Calculated properties

Crystal	Space group	Case	Method	Remark	Arrhenius activation energy at 300 °C of the net-transport (not tracer) diffusivity of Rh (along c) [eV]	Log10 of the net-transport (not tracer) diffusivity of Rh in cm²/s at 100 °C (along c)	Log10 of the net-transport (not tracer) diffusivity of Rh in cm²/s at 300 °C (along c)	Log10 of the net-transport (not tracer) diffusivity of Rh in cm²/s at 400 °C (along c)
RhSi	Pnma	0.2 at.% excess Si	RPBE + transition-state theory with r2SCAN vibrations	the same calculation in r2SCAN missed its lab check on diffusion in compounds; a lower path may exist	2.72	-41.7	-28.9	-25.4